Computed values

NiBr2 (2L) | r²SCAN+rVV10 (remark: this method failed a lab check: normal stiffness) | interfacial normal stiffness 47.0 GPa/nm
bilayer BiOBr | r²SCAN+rVV10 (remark: this method failed a lab check: normal stiffness) | interfacial normal stiffness 40.4 GPa/nm